formula	symmetry	case	functional	result
Ga3SbAs2	P3m1, no. 156	Pb at the Ga position (next to 3 As and 1 Sb), Pb doping level: 3.7%	DFT (PBE)	calculated energy of the lowest unoccupied state relative to the highest occupied state 0.000 eV
TiPtSi2	Pmn21	-	DFT (PBEsol)	enthalpy of formation -0.65 eV/atom